At the r²SCAN+rVV10 level, a random alloy of Ga0.733Ru0.267Sb in F-43m shows an E$_{f}$ of 0.0 eV atom⁻¹. According to r²SCAN+rVV10, YbPtBi in F-43m has an E$_{f}$ of -1.0 eV atom⁻¹. At the DFT-r2SCAN level, a random mixed crystal of MnPt$_{1-x}$Ir$_{x}$ (x = 0.75) in P4/mmm shows an E$_{f}$ of -0.5 eV atom⁻¹. According to DFT-r2SCAN, GeSiS4 in I-4 has an E$_{f}$ of -0.6 eV atom⁻¹. At the DFT-r2SCAN level, clinopyroxene CaZnGe$_{2}$O$_{6}$ shows an E$_{f}$ of -2.2 eV atom⁻¹. According to r²SCAN+rVV10, Ca$_{2}$As in I4/mmm has an E$_{f}$ of -1.1 eV atom⁻¹. At the DFT-r2SCAN level, a random mixed crystal of Ni$_{x}$Zn$_{1-x}$Pt (x = 0.25) in P4/mmm shows an E$_{f}$ of -0.5 eV atom⁻¹. According to r²SCAN+U, a random mixed crystal of Fe$_{x}$Sc$_{1-x}$F$_{3}$ (x = 0.5) in R-3c has an E$_{f}$ of -3.4 eV atom⁻¹. According to DFT-r2SCAN, Sr$_{3}$(BO$_{3}$)P in P6$_{3}$/mmc has an E$_{f}$ of -2.6 eV atom⁻¹. At the DFT-r2SCAN level, a random mixed crystal of (Gd$_{x}$Y$_{1-x}$)$_{2}$WO$_{6}$ (x = 0.875) in P2$_{1}$2$_{1}$2$_{1}$ shows an E$_{f}$ of -3.2 eV atom⁻¹. At the r²SCAN+rVV10 level, CoTeS in P3m1 shows an E$_{f}$ of -0.2 eV atom⁻¹. According to DFT-r2SCAN, a random alloy of ScPt0.238Ni0.762Sn in P-62m has an E$_{f}$ of -0.7 eV atom⁻¹. According to DFT-r2SCAN, a random alloy of Ti0.5Zr0.5B2 in P6/mmm has an E$_{f}$ of -1.0 eV atom⁻¹. At the DFT-r2SCAN level, a random mixed crystal of Zn(Al$_{x}$Ga$_{1-x}$)$_{2}$O$_{4}$ (x = 0.875) in Fd-3m shows an E$_{f}$ of -2.8 eV atom⁻¹. At the r²SCAN+rVV10 level, Bi2TeSeI2 in Pm shows an E$_{f}$ of -0.4 eV atom⁻¹. According to DFT-r2SCAN, Sr$_{3}$CuFe$_{2}$O$_{8}$ in Pmmm has an E$_{f}$ of -2.2 eV atom⁻¹. According to r²SCAN+rVV10, a random mixed crystal of Cu$_{2}$ZnSi$_{0.5}$Ge$_{0.5}$Te$_{4}$ in I-42m has an E$_{f}$ of -0.2 eV atom⁻¹. According to r²SCAN+rVV10, Ba$_{6}$RhPd in C2/m has an E$_{f}$ of -0.3 eV atom⁻¹. According to DFT-r2SCAN, a random mixed crystal of Ba$_{x}$Sr$_{1-x}$O (x = 0.892) in Fm-3m has an E$_{f}$ of -2.8 eV atom⁻¹. At the DFT-r2SCAN level, a random mixed crystal of Nb$_{2.25}$Ti$_{0.75}$Se$_{4}$ in P6$_{3}$/m shows an E$_{f}$ of -1.1 eV atom⁻¹. According to r²SCAN+rVV10, C$_{14}$H$_{14}$CoN$_{2}$O$_{8}$ in P-1 has an E$_{f}$ of -0.4 eV atom⁻¹. At the DFT-r2SCAN level, a random mixed crystal of Sr$_{x}$Ni$_{1-x}$O (x = 0.969) in Fm-3m shows an E$_{f}$ of -2.9 eV atom⁻¹. At the r²SCAN+rVV10 level, 1T-HfS$_{2}$ shows an E$_{f}$ of -1.8 eV atom⁻¹. According to r²SCAN+rVV10, Ag$_{2}$RuBr$_{6}$ in R-3 has an E$_{f}$ of -0.4 eV atom⁻¹. According to DFT-r2SCAN, lammerite (Cu3(AsO4)2) in P21/c has an E$_{f}$ of -1.1 eV atom⁻¹. Measurements on it find a formation enthalpy of -1522.6 kJ/mol, or -1.2139 eV/atom (298 K). At the r²SCAN+rVV10 level, a random mixed crystal of (Sc$_{x}$Al$_{1-x}$)$_{2}$Te$_{3}$ (x = 0.969) in Fddd shows an E$_{f}$ of -1.4 eV atom⁻¹. At the r²SCAN+rVV10 level, Sr$_{2}$CaN in Immm shows an E$_{f}$ of -0.5 eV atom⁻¹. At the r²SCAN+U level, a random alloy of Ca0.125La0.875VO3 in Pnma shows an E$_{f}$ of -3.2 eV atom⁻¹. According to r²SCAN+rVV10, a random mixed crystal of Bi$_{4}$Te$_{1.5}$Se$_{1.5}$ in R-3m (remark: HSE06's gap comes out narrower than the semilocal one, so one of them is wrong) has an E$_{f}$ of -0.2 eV atom⁻¹. According to DFT-r2SCAN, a random mixed crystal of (Y$_{x}$Gd$_{1-x}$)$_{2}$O$_{3}$ (x = 0.125) in Ia-3 has an E$_{f}$ of -3.7 eV atom⁻¹. According to r²SCAN+U, a random mixed crystal of Ca(V$_{x}$Sc$_{1-x}$)$_{2}$O$_{4}$ (x = 0.375) in P2$_{1}$/c has an E$_{f}$ of -3.4 eV atom⁻¹. According to r²SCAN+rVV10, C4N6 in Cmce has an E$_{f}$ of 0.7 eV atom⁻¹.